Crystal  Space group  System  Method  Remark  Substitution energy E_sub [eV]
SnNiZr4  P4/mcc  Sb dopant on a Sn site (Sb_Sn), 1 out of 4  r²SCAN+SOC  -  -0.59
Nb5Si3  Fmmm  Pt dopant on a Nb site (Pt_Nb) (11-fold site), 1 out of 20  r²SCAN+SOC  doubtful: it includes the strain energy of another functional's geometry  1.34
In3Ga2P5  Cm  Cd substituting for In (site 1 of 3), 1 in 9  BEEF-vdW  -  0.98
ordered W0.5Mo0.5SSe  Pmn2_1  Sc dopant on a W site (Sc_W), 1 out of 4  mBEEF  doubtful: it includes the strain energy of another functional's geometry  -0.13